Co3 Ir1 Si4 (R3); PBEsol; B_0: 247 GPa
Ag3 Co1 (Pm-3m); PBE (remark: not the ground state); B_0: 97 GPa
Al2 Ga1 In3 N6 (P31m); PET-OMat-S (machine-learned potential); B_0: 144 GPa
ScIn3N4 (Pm-3m); r2SCAN; B_0: 194 GPa
In3AlO6 (R3); MACE-MPA-0 (machine-learned potential); B_0: 165 GPa
ordered Cd₀.₈Zn₀.₂Te (Imm2); bond-order (force field); B_0: 40 GPa
Ge1 Pd2 Pt2 Si3 (Pm); PET-MAD-S 1.6 (machine-learned potential); B_0: 156 GPa
As2 Ga3 In1 Sb2 (Fmm2); PET-MAD-S 1.6 (machine-learned potential); B_0: 53 GPa
As1 Ga3 P1 Sb1 (P3m1); PET-MAD-S 1.6+D3(BJ) (machine-learned potential); B_0: 64 GPa
As1 K4 P1 Zn1 (R3m); MACE-MPA-0 (machine-learned potential); B_0: 15 GPa
B2 Br1 La1 O4 (P-1); MACE-MPA-0 (machine-learned potential); B_0: 66 GPa
Hf1 N2 W1 (P-6m2); PBEsol; B_0: 326 GPa
As1 Cd2 P1 Pt10 (I4/mmm); PET-OMat-S (machine-learned potential); B_0: 185 GPa
TiMo3N4 (P63/mmc); MACE-MPA-0 (machine-learned potential); B_0: 384 GPa
N6 Sc5 Y1 (C2/m); MACE-MPA-0 (machine-learned potential); B_0: 179 GPa
ordered In₀.₇₅Ga₀.₂₅S (P3m1); PET-OMat-S+D3(BJ) (machine-learned potential); B_0: 33 GPa
Bi1 Cu4 S8 Sb3 (Pm); PET-OMAD-S (machine-learned potential); B_0: 59 GPa
S6 Se1 Sn4 Te1 (R3m); r2SCAN; B_0: 42 GPa
In2AgAu5O4 (Pm); SevenNet-0 (machine-learned potential); B_0: 91 GPa
ordered Sc₀.₅Al₀.₅N (P4/mmm); PET-OMAD-S+D3(BJ) (machine-learned potential); B_0: 223 GPa
Hg1 Mg3 S4 Se2 Zn2 (Cm); PET-OMAD-S (machine-learned potential); B_0: 58 GPa
ordered Ta₀.₂₅Nb₀.₇₅N (C2); PBE; B_0: 319 GPa
Li9Bi2Sb (Immm); PBEsol; B_0: 31 GPa
Hg3 Pb1 S4 (Pm-3m); PBEsol; B_0: 74 GPa